Simulation summary

[r²SCAN] Zr (space group Fm-3m): density of states within about 0.2 eV of the Fermi level = 1.416 states/eV per atom, mean Fermi velocity = 4.963 10⁵ m/s
[LDA] PrTiGe (space group P4/nmm, no. 129): density of states within about 0.2 eV of the Fermi level = 4.149 states/eV per atom, spin polarisation near the Fermi level = 72.47 %, largest spin moment on one atom = 2.033 μB
[HSE06] MgLaPd2Ge2, thin (10-10)-oriented layer, ~8 Å thick, indexed on the ordered crystal's axes: density of states within about 0.2 eV of the Fermi level = 0.389 states/eV per atom
[r2SCAN+rVV10] TiNi5Cu2 (space group I4/mmm, no. 139), (100) facet, 7.2 Å thin film: density of states within about 0.2 eV of the Fermi level = 0.730 states/eV per atom